Simulation summary

According to r2SCAN with spin–orbit coupling, p-type transport in Ti3Pt4Sb4 in I-42m (remark: The undoped crystal's own electrons and holes change the coefficient by 10 μV/K or more up to 10¹⁹ per cm³ at 900 K, and the second set's often at heavier doping and lower temperature too. Those values hang on the gap, and on giving electrons and holes the same relaxation time. HSE06 gives these bands a gap of 1.37 eV) has an absolute Seebeck coefficient S(T = 300 K) at doping level N = 1e+18 cm⁻³ of 630 μV/K, an absolute Seebeck coefficient S(T = 300 K) at doping level N = 1e+19 cm⁻³ of 434 μV/K, an absolute Seebeck coefficient S(T = 300 K) at doping level N = 1e+20 cm⁻³ of 247 μV/K and an absolute Seebeck coefficient S(T = 300 K) at doping level N = 1e+21 cm⁻³ of 93 μV/K.
At the r2SCAN with spin–orbit coupling level, p-type transport in SrAs2O6 in P63/mcm (remark: The holes are so heavy that they may hop rather than move in bands, which the calculation assumes) shows an absolute Seebeck coefficient S(T = 300 K) at doping level N = 1e+18 cm⁻³ of 807 μV/K, an absolute Seebeck coefficient S(T = 300 K) at doping level N = 1e+19 cm⁻³ of 609 μV/K, an absolute Seebeck coefficient S(T = 300 K) at doping level N = 1e+20 cm⁻³ of 411 μV/K and an absolute Seebeck coefficient S(T = 300 K) at doping level N = 1e+21 cm⁻³ of 218 μV/K.
At the r2SCAN with spin–orbit coupling level, negative charge carriers (e⁻) in SrLaCuTe2S in Cmcm (remark: The undoped crystal's own electrons and holes change the coefficient by 10 μV/K or more up to 10¹⁸ per cm³ at 900 K, and the second set's often at heavier doping and lower temperature too. Those values hang on the gap, and on giving electrons and holes the same relaxation time. r2SCAN usually makes a gap too narrow. HSE06 gives these bands a gap of 1.07 eV) shows an absolute Seebeck coefficient S(T = 300 K) at doping level N = 1e+18 cm⁻³ of -428 μV/K, an absolute Seebeck coefficient S(T = 300 K) at doping level N = 1e+19 cm⁻³ of -235 μV/K and an absolute Seebeck coefficient S(T = 300 K) at doping level N = 1e+20 cm⁻³ of -80 μV/K.
According to HSE06 with spin–orbit coupling, negative charge carriers (e⁻) in Mg6Bi2AsN in Fm-3m has an absolute Seebeck coefficient S(T = 300 K) at doping level N = 1e+18 cm⁻³ of -111 μV/K, an absolute Seebeck coefficient S(T = 300 K) at doping level N = 1e+19 cm⁻³ of -57 μV/K and an absolute Seebeck coefficient S(T = 300 K) at doping level N = 1e+20 cm⁻³ of -84 μV/K.